Simulation summary

1. amorphous Ga-Zn-O with Ga:Zn = 2:1, Ga atom (bonded to 4 O; 3.64 Å from the defect) at an O vacancy (charge 0; the missing O was bonded to 2 Ga and 2 Zn; nearest metals Ga at 1.4 Å, Ga at 1.6 Å, Zn at 2.1 Å, Zn at 2.6 Å and Ga at 3.4 Å): DFT-r2SCAN (remark: not checked against measurements; a learned potential made the glass; with the core hole its sign may differ) initial-state Ga 1s core-level shift (CLS) from the mean Ga binding energy in the defect-free film 0.07 eV, initial-state Ga 1s core-level shift (CLS) from the same atom's binding energy in the pristine structure -0.07 eV
2. amorphous In-Ga-Zn-O (In:Ga:Zn = 1:3:2), Ga atom (bonded to 4 O; 3.52 Å from the defect) at an O vacancy (charge +2; the missing O was bonded to 2 In and 1 Zn; nearest metals In at 2.2 Å, In at 2.5 Å, Zn at 2.7 Å, Ga at 3.4 Å and Ga at 3.5 Å): DFT-r2SCAN (remark: not checked against measurements; a learned potential made the glass; includes a lasting rearrangement of the glass; without the cell's charged background, about 0.2 eV higher per unit of positive charge; with the core hole its sign may differ) initial-state Ga 1s core-level shift (CLS) from the mean Ga binding energy in the defect-free film 0.69 eV, initial-state Ga 1s core-level shift (CLS) from the same atom's binding energy in the pristine structure 0.28 eV
3. amorphous In-Ga oxide (In:Ga = 1:1), Ga atom (bonded to 5 O; 3.64 Å from the defect) at an O vacancy (charge +2; the missing O was bonded to 1 In and 2 Ga; nearest metals Ga at 2.3 Å, Ga at 2.3 Å, Ga at 2.6 Å, Ga at 2.8 Å and In at 3.1 Å): DFT-r2SCAN (remark: not checked against measurements; a learned potential made the glass; without the cell's charged background, about 0.2 eV higher per unit of positive charge; with the core hole its sign may differ) initial-state Ga 1s core-level shift (CLS) from the mean Ga binding energy in the defect-free film 0.15 eV, initial-state Ga 1s core-level shift (CLS) from the same atom's binding energy in the pristine structure 0.25 eV
4. a-InGaZnO4 cooled at a rate of 270 × 10¹² K/s, Ga atom (bonded to 4 O; 3.72 Å from the defect) at an O vacancy holding two H (charge 0; as two H on metals; the missing O was bonded to 2 In, 1 Ga and 1 Zn; nearest metals Ga at 1.8 Å, In at 2.2 Å, In at 2.3 Å, Zn at 2.3 Å and In at 3.6 Å): DFT-r2SCAN (remark: not checked against measurements; a learned potential made the glass; with the core hole its sign may differ) initial-state Ga 1s core-level shift (CLS) from the mean Ga binding energy in the defect-free film -0.07 eV, initial-state Ga 1s core-level shift (CLS) from the same atom's binding energy in the pristine structure 0.01 eV
5. amorphous In-Ga-Zn-O (In:Ga:Zn = 2:2:1), Ga atom (bonded to 4 O; 3.23 Å from the defect) at interstitial H (charge +1; as a hydroxyl; nearest metals Ga at 2.3 Å, Zn at 2.6 Å, Ga at 2.9 Å, In at 3.1 Å and Ga at 3.2 Å): DFT-r2SCAN (remark: not checked against measurements; a learned potential made the glass; includes a lasting rearrangement of the glass; without the cell's charged background, about 0.2 eV higher per unit of positive charge; with the core hole its sign may differ) initial-state Ga 1s core-level shift (CLS) from the mean Ga binding energy in the defect-free film 0.52 eV, initial-state Ga 1s core-level shift (CLS) from the same atom's binding energy in the pristine structure -0.03 eV
6. amorphous In-Ga-O with In:Ga = 1:5, Ga atom (bonded to 4 O; 2.57 Å from the defect) at interstitial H (charge -1; as H on metal; nearest metals Ga at 1.6 Å, Ga at 2.6 Å, Ga at 3.1 Å, Ga at 3.2 Å and Ga at 3.3 Å): DFT-r2SCAN (remark: not checked against measurements; a learned potential made the glass; usually not the lowest form at this charge; without the cell's charged background, about 0.2 eV higher per unit of positive charge; with the core hole its sign may differ) initial-state Ga 1s core-level shift (CLS) from the mean Ga binding energy in the defect-free film -0.20 eV, initial-state Ga 1s core-level shift (CLS) from the same atom's binding energy in the pristine structure -0.16 eV
7. amorphous In-Ga-Zn oxide (In:Ga:Zn = 1:1:2), Ga atom (bonded to 4 O; 2.52 Å from the defect) at interstitial H (charge +1; as a hydroxyl; nearest metals Zn at 2.3 Å, Zn at 2.5 Å, Ga at 2.5 Å, In at 2.9 Å and Ga at 3.0 Å): DFT-r2SCAN (remark: not checked against measurements; a learned potential made the glass; without the cell's charged background, about 0.2 eV higher per unit of positive charge; with the core hole its sign may differ) initial-state Ga 1s core-level shift (CLS) from the mean Ga binding energy in the defect-free film 0.16 eV, initial-state Ga 1s core-level shift (CLS) from the same atom's binding energy in the pristine structure 0.17 eV
8. amorphous In-Ga-Zn-O (In:Ga:Zn = 1:3:6), Ga atom (bonded to 4 O; 3.75 Å from the defect) at an O vacancy (charge 0; the missing O was bonded to 1 Ga and 2 Zn; nearest metals Zn at 1.6 Å, Ga at 1.6 Å, Zn at 2.2 Å, Zn at 2.6 Å and Ga at 3.3 Å): DFT-r2SCAN (remark: not checked against measurements; a learned potential made the glass; with the core hole its sign may differ) initial-state Ga 1s core-level shift (CLS) from the mean Ga binding energy in the defect-free film -0.40 eV, initial-state Ga 1s core-level shift (CLS) from the same atom's binding energy in the pristine structure 0.06 eV
9. amorphous Ga2O3 (a-Ga2O3), Ga atom (bonded to 5 O; 3.89 Å from the defect) at interstitial H (charge -1; as a hydroxyl; nearest metals Ga at 2.4 Å, Ga at 2.4 Å, Ga at 2.8 Å, Ga at 3.0 Å and Ga at 3.3 Å): DFT-r2SCAN (remark: not checked against measurements; a learned potential made the glass; metals trap two of the electrons, and in HSE06 such forms are almost never as stable as charge +1; includes a lasting rearrangement of the glass; without the cell's charged background, about 0.2 eV higher per unit of positive charge; with the core hole its sign may differ) initial-state Ga 1s core-level shift (CLS) from the mean Ga binding energy in the defect-free film 0.39 eV, initial-state Ga 1s core-level shift (CLS) from the same atom's binding energy in the pristine structure -0.09 eV
10. amorphous In-Ga-Zn-O (In:Ga:Zn = 2:1:2), Ga atom (bonded to 5 O; 3.36 Å from the defect) at an O vacancy holding one H (charge +1; as H on metal; the missing O was bonded to 2 In and 2 Zn; nearest metals Zn at 1.8 Å, Zn at 1.9 Å, In at 2.2 Å, In at 2.6 Å and Ga at 3.4 Å): DFT-r2SCAN (remark: not checked against measurements; a learned potential made the glass; without the cell's charged background, about 0.2 eV higher per unit of positive charge; with the core hole its sign may differ) initial-state Ga 1s core-level shift (CLS) from the mean Ga binding energy in the defect-free film -0.04 eV, initial-state Ga 1s core-level shift (CLS) from the same atom's binding energy in the pristine structure -0.02 eV
11. amorphous Ga-Zn oxide (Ga:Zn = 5:1), Ga atom (bonded to 4 O; 3.95 Å from the defect) at an O vacancy holding one H (charge +1; as H on metal; the missing O was bonded to 3 Ga; nearest metals Ga at 2.0 Å, Ga at 2.4 Å, Ga at 2.5 Å, Ga at 3.1 Å and Zn at 3.5 Å): DFT-r2SCAN (remark: not checked against measurements; a learned potential made the glass; without the cell's charged background, about 0.2 eV higher per unit of positive charge; with the core hole its sign may differ) initial-state Ga 1s core-level shift (CLS) from the mean Ga binding energy in the defect-free film -0.22 eV, initial-state Ga 1s core-level shift (CLS) from the same atom's binding energy in the pristine structure -0.04 eV
12. amorphous In-Ga-Zn-O (In:Ga:Zn = 3:1:1), Ga atom (bonded to 4 O and 1 H; to 4 O without the defect; 1.83 Å from the defect) at an O vacancy holding two H (charge 0; as two H on metals; the missing O was bonded to 1 In and 3 Zn; nearest metals Zn at 1.9 Å, Zn at 2.1 Å, In at 2.1 Å, Zn at 2.8 Å and Zn at 3.3 Å): DFT-r2SCAN (remark: not checked against measurements; a learned potential made the glass; with the core hole its sign may differ) initial-state Ga 1s core-level shift (CLS) from the mean Ga binding energy in the defect-free film 0.01 eV, initial-state Ga 1s core-level shift (CLS) from the same atom's binding energy in the pristine structure -0.12 eV